First-principles data

TiI adsorbed on Al-terminated γ-TiAl(110) precovered with 17.5 Al per nm², lateral cell area: 1.37 nm² by rev-vdW-DF2 → total net Bader charge summed over the adsorbate atoms 0.39 e, adsorbate-induced work function change 0.33 eV, highest adsorbate normal-mode frequency (harmonic approximation) 311 cm^-1
rhombohedral perovskite lanthanum aluminate, vacancy on the La sublattice (V_La), N↑ − N↓ equivalent to 5 μB at q = +2 and 4 μB at q = +1 by HSE (remark: from an extrapolated curve; such values missed their lab check) → Franck–Condon relaxation energy in charge state +2 after a vertical transition from charge state +1 0.93 eV, dimensionless Huang–Rhys coupling constant S for the defect relaxing in charge state +2 from its charge +1 geometry 31
O vacancy with added 2 H near the interface of SiO₂ on 4H-SiC(112̄0), 0.6 Å into the a-SiO₂ from interface 1 by r²SCAN (remark: one site in one model; one charge is only metastable; the same calculation in HSE06 missed its lab check) → position of the -1/-2 charge transition level relative to the valence-band maximum of 4H-SiC 2.97 eV
m-phase ZrO₂ (P21/c), Sr dopant at 3.12% of cation sites, O vacancies at 1.56% (charge-compensating) and 1.56% (uncompensated) of O sites, no applied stress, one SQS realization with cell contents Zr₃₁SrO₆₂ by LDA (remark: not checked against measurements) → smallest pseudocubic lattice constant 5.086 Å, median of the three pseudocubic lattice parameters 5.193 Å, long-axis lattice parameter of the pseudocubic cell 5.236 Å
Pbcn-phase HfO₂ with Y and W substituting 12.5% and 6.25% of the cations, respectively, no applied stress, one SQS realization with cell contents Hf₂₆Y₄W₂O₆₄ by HSE06 on r2SCAN+rVV10 geometries (remark: not checked against measurements) → energy relative to the polar orthorhombic Pca2_1 phase -9.6 meV per formula unit
amorphous TiSi2O6, one CO molecule, at one cell's bottleneck, in a ring of 3 Ti, 3 Si and 6 O atoms, centred 2.06 Å from the nearest atom of the undisturbed glass, closest contact C to O 2.52 Å by transition-state theory on r2SCAN+rVV10 (remark: not checked against measurements; a learned potential made the glass; uncertain by an order of magnitude or more; a real film may be far more permeable) → log10(P in mol/m/s/Pa) for the given cell, dilute-gas regime, 25 °C -32.9, log10(P in mol/m/s/Pa) for the given cell, dilute-gas regime, 200 °C -26.6, log10(P in mol/m/s/Pa) for the given cell, dilute-gas regime, 400 °C -23.3, log10(P in mol/m/s/Pa) for the given cell, dilute-gas regime, 900 °C -19.8
titanium disilicide (TiSi₂) (space group Fddd), self-supporting film (orientation (001), thickness 2.98 nm), axes a, b, c in increasing length, film of 14 atomic layers with an ordered N adsorbate layer of 5.1 atoms per nm² on top, conduction along [11̄0] at 300 K by r²SCAN (remark: not checked against measurements; magnetic here, unlike the bulk, perhaps spuriously; functionals differ widely on its moments) → ballistic conductance per unit width for a Fermi level shift of -0.2 eV 20.7 G₀/nm, ballistic conductance per unit width for a Fermi level shift of -0.1 eV 18.9 G₀/nm, ballistic conductance per unit width for a Fermi level shift of +0.1 eV 17.2 G₀/nm, ballistic conductance per unit width for a Fermi level shift of +0.2 eV 17.4 G₀/nm
reaction Rh(acac)(cod)* + H* → Rh(cod)* + Hacac* on Rh(111) precovered with 5.1 H per nm², 1.57 nm² cell, Hacac: acetylacetone (enol), acac: acetylacetonate, cod: 1,5-cyclooctadiene by RPBE//rev-vdW-DF2 (remark: a lower path, on which other bonds change too, may exist) → ETS − EIS, with the reactants adsorbed separately as the initial state 1.12 eV